Computed values

Q: What does r²SCAN+rVV10 give for BiPuRb2Te4 (P2/m, #10)?
A: The mean electron mass is 8.90 electron masses.

Task: estimate the r²SCAN result for F7FrTl2 (Cmmm, #65).
Answer: mean Bader charge (Fr) 0.97 e, mean Bader charge (Tl) 1.99 e and mean Bader charge (F) -0.71 e

Q: What does r²SCAN give for Ag5Ca4Zn2 (P2/m, #10)?
A: The energy of formation is -0.25 eV per atom.

Q: What does r²SCAN+rVV10 give for C12H12F6N4Si (P-1, #2)?
A: The energy of formation is -0.73 eV per atom.